First-principles data

BiAlAu5 (P4/mmm, no. 123) was studied in r2SCAN meta-GGA, where its states at the Fermi level per eV per atom of its element (Au 5d) equals 0.091, its states at the Fermi level per eV per atom of its element (Al 3p) equals 0.39, its states at the Fermi level per eV per atom of its element (Bi 6s) equals 0.019 and its states at the Fermi level per eV per atom of its element (Bi 6p) equals 0.60.
DyTi$_2$Ga$_4$ (I4/mmm, tetragonal) was studied in r2SCAN meta-GGA, where its states at the Fermi level per eV per atom of its element (Dy 5d) equals 0.45, its states at the Fermi level per eV per atom of its element (Ti 3d) equals 1.07, its states at the Fermi level per eV per atom of its element (Ga 4s) equals 0.018 and its states at the Fermi level per eV per atom of its element (Ga 4p) equals 0.19.
CaPtAs (I4$_1$md, tetragonal) was studied in r2SCAN meta-GGA, where its mean Bader basin volume (Ca) equals 13.6 Å³, its mean Bader basin volume (Pt) equals 27.2 Å³ and its mean Bader basin volume (As) equals 23.5 Å³.
Within r²SCAN+U+rVV10, ZrVBr$_6$ (P$\bar{3}$1m, trigonal) is found to have a net magnetic moment of 0.00 μB/atom.
La$_2$RuAg (P4/mmm, tetragonal) was studied in r2SCAN meta-GGA, where its field gradient Vzz (La) equals -6.65 ×10²¹ V/m², its field gradient's asymmetry (La) equals 0.00, its quadrupole coupling size (La) equals 33.1 MHz, its highest NQR line (La) equals 7.10 MHz, its field gradient Vzz (Ru) equals 0.80 ×10²¹ V/m² and its field gradient's asymmetry (Ru) equals 0.00.
NaRuCl$_6$ (R$\bar{3}$m, rhombohedral) was studied in r²SCAN+rVV10, where its formation energy equals -1.01 eV/atom.
Within r2SCAN meta-GGA, LaCu$_2$Zn (R3m, rhombohedral) is found to have a mean Bader charge (La) of 1.36 e, a mean Bader charge (Cu) of -0.49 e and a mean Bader charge (Zn) of -0.39 e.
MgMnSiO4 (Pnma) was studied in r²SCAN+U shifted to the HSE06 gap, where its onset of direct absorption at 1 per μm equals 5.46 eV, its calculated onset above band gap equals 0.91 eV, its onset of direct absorption at 10 per μm equals 6.43 eV, its direct absorption at 589 nm equals 0.00 per μm and its efficiency of an ideal solar cell 0.5 μm thick by direct absorption equals 0.0 %.